Simulation summary

PBEsol gives Ti6Co5Ni3Zn2 in Pm an average distance from Co to its 8 nearest neighbors of 2.532 Å and an average distance from Ni to its 8 nearest neighbors of 2.522 Å.
r2SCAN predicts that intermetallic CoIrCu₄In₆ in C2/m has an average distance from Co to its 8 nearest neighbors of 2.730 Å and an average distance from Ir to its 8 nearest neighbors of 2.803 Å.